SrAg2S2 (I41/amd), (100) surface; r²SCAN; IP 5.05 eV
LaRuF7 (P21/c); r²SCAN+rVV10; cell volume per atom 12.9 A^3/atom
K3Mg2Mn4Zn6P9 (C2/m); r²SCAN; net spin moment 0.00 Bohr magnetons per atom
BaCo3(P2O7)2 (P21/c); r²SCAN+U; formation enthalpy -2.40 eV atom⁻¹